{"compound": "CaMg₂Sb₂", "space_group": "P-3m1, No. 164", "method": "PET-OMAD-S (machine-learned potential)", "remark": "without LO-TO splitting", "ω_max(Γ) [cm⁻¹]": 240}
{"compound": "Ni₂AuCu₃", "space_group": "P4/mmm, No. 123", "method": "MACE-MPA-0 (machine-learned potential)", "remark": "without LO-TO splitting", "ω_max(Γ) [cm⁻¹]": 230}
{"compound": "Ga₅N₂PSbAs", "space_group": "Cm, No. 8", "method": "r2SCAN", "remark": "without LO-TO splitting", "ω_max(Γ) [cm⁻¹]": 556}
{"compound": "Sc₃S₂", "space_group": "R-3m, No. 166", "method": "LDA", "remark": "without LO-TO splitting", "ω_max(Γ) [cm⁻¹]": 362}